Computed values

We ran r²SCAN on C2VW (space group P63/mmc, #194) and found that its calculated electronic band gap is 0.00 eV.
When Mn4CoGa3 (space group Im-3m) is calculated with r²SCAN, the mean atomic volume is 13.8 Å^3/atom.
We ran r²SCAN on Mg3O5Zr (space group Pmma, #51) and found that its mean atomic volume is 11.0 Å^3/atom.
When Ga2S6V3 (space group P-3m1, #164) is calculated with r²SCAN, the shear modulus of elasticity is 23 GPa and the modulus of elasticity in tension is 57 GPa.